hydroxylated alpha-phase Al2O3 (0001) with 15.3 × 10¹⁴ bridging OH groups per cm², Cl atom (in Cl2Si; bonded to Si; accepting an H bond from O; Cl-Si 2.23 Å) of the adsorbed product of the step O-H* + O-SiCl3* → (O)2SiCl2* + HCl (earlier: SiCl4 binds at O-H and loses Cl as HCl), adsorbed at an areal density of 0.73/nm² by r2SCAN+rVV10 (remark: the product may have lower forms) → H···acceptor distance of the hydrogen bond accepted from O 2.02 Å, height h above the top non-H atom of the adsorbate-free slab 2.4 Å